Calculated properties

Calculations on intermetallic TiNbCo4 (space group F-43m) (-3% biaxial strain in the (110) plane) with PET-MAD-S 1.6 (machine-learned potential) yield a strain energy Es of 28.18 meV/atom and an average in-plane stress (tensile positive) of -13.24 GPa.

Calculations on Zn2SnGeO6 (space group R3) (+1.5% biaxial strain in the (0001) plane, other dimensions held) with SevenNet-l3i5 (machine-learned potential) yield a strain energy Es of 6.791 meV/atom and an average in-plane stress (tensile positive) of 6.463 GPa.

Calculations on Sb2Se2Te (space group R3m) (+1% biaxial strain in the (0001) plane) with PET-MAD-S 1.6+D3(BJ) (machine-learned potential) yield a strain energy Es of 1.280 meV/atom and an average in-plane stress (tensile positive) of 0.704 GPa.

Calculations on titanium niobium aluminum carbide (Ti3Nb3Al2C4) (space group P3m1) (+0.5% biaxial strain in the (0001) plane) with PET-OMAD-S (machine-learned potential) yield a strain energy Es of 0.650 meV/atom and an average in-plane stress (tensile positive) of 1.630 GPa.

Calculations on cubic Na3SbSe4 (space group I-43m) (-2.4% biaxial strain in the (001) plane) with PBEsol yield a strain energy Es of 3.546 meV/atom and an average in-plane stress (tensile positive) of -0.914 GPa.

Calculations on indium gallium aluminum arsenide (In2GaAlAs4) (space group Pmm2) (-2.4% biaxial strain in the (100) plane) with PET-MAD-S 1.6 (machine-learned potential) yield a strain energy Es of 11.50 meV/atom and an average in-plane stress (tensile positive) of -3.089 GPa.

Calculations on intermetallic Co2PtNi2 (space group R3m) (-1.2% biaxial strain in the (0001) plane) with PET-OMat-S (machine-learned potential) yield a strain energy Es of 5.172 meV/atom and an average in-plane stress (tensile positive) of -5.883 GPa.

With PET-OMAD-S (machine-learned potential), we obtain for YLuSi2O7 (space group C2) (+0.8% biaxial strain in the (001) plane) a strain energy Es of 0.913 meV/atom and an average in-plane stress (tensile positive) of 1.431 GPa.